Crystal & Space group & Case & Theory & Result \\
\hline
orthorhombic Ta₅Sb & Cmmm & - & HISS+SOC & theoretical band gap 0.00 eV \\
tetragonal RbKHfCl₆ & I4̄ & - & DFT-r2SCAN & elastic constant C33 17.87 GPa; elastic constant C44 4.65 GPa; Poisson's ratio (Hill average) 0.321; longitudinal speed of sound in a polycrystal 2.452 km/s \\
tetragonal FePtPdNi & I4̄m2 & - & SOGGA & formation energy -0.12 eV/atom \\
tetragonal ordered In₀.₈Ga₀.₂N & I4̄ & +2.4% biaxial strain in the (001) plane & DFT-PBEsol & volume 14.8 Å³/atom \\